Simulation summary

With PET-MAD, harmonic, on a structure that the potential relaxed and DFT didn't, we obtain for BiSc3O6 (space group P21/c) a wavenumber of the lowest-lying q = 0 optical phonon computed with an ML potential (negative for an unstable mode) of -14 cm-1, an ω_max(Γ) (MLIP, no LO-TO splitting) of 696 cm-1, a lowest phonon frequency at cell-doubling wavevectors from a machine-learning potential (negative if imaginary) of -12 cm-1, a most negative phonon frequency (MLIP, 0 if no imaginary modes) of -14 cm-1 and a highest phonon wavenumber calculated with a machine-learning force field of 713 cm-1.

Calculations on TaF (space group P-1) with PET-MAD, harmonic, on a structure that the potential relaxed and DFT didn't yield a wavenumber of the lowest-lying q = 0 optical phonon computed with an ML potential (negative for an unstable mode) of -7 cm-1, an ω_max(Γ) (MLIP, no LO-TO splitting) of 753 cm-1, a lowest phonon frequency at cell-doubling wavevectors from a machine-learning potential (negative if imaginary) of -7 cm-1 and a highest phonon wavenumber calculated with a machine-learning force field of 753 cm-1.